hybrid DFT (HSE06) gives Ge on Ga's site next to interstitial N in wurtzite GaN (P63mc) (charge +1, spin 1/2, about C1 symmetry, nucleus: Ga with 4 N at 1.90 to 1.93 Å, 1.9 Å from the atom with the most spin) (remark: the isotropic part lacks core polarization) a gallium-69 contact hyperfine constant of 3.83 MHz and a ⁶⁹Ga anisotropic hyperfine parameter b (A∥ = a + 2b) of 8.77 MHz.

PBEsol on HSE06 geometries gives the point defect Au(Ga) in monoclinic Ga2O3 (charge +1, spin 1/2, on the Ga site with 6 O at a mean 2.00 Å, about C1 symmetry, nucleus: Ga with 6 O at 1.91 to 2.15 Å, 3.13 Å from the atom with the most spin) (remark: the isotropic part lacks core polarization) a gallium-69 contact hyperfine constant of -29.7 MHz and a ⁶⁹Ga anisotropic hyperfine parameter b (A∥ = a + 2b) of 1.07 MHz.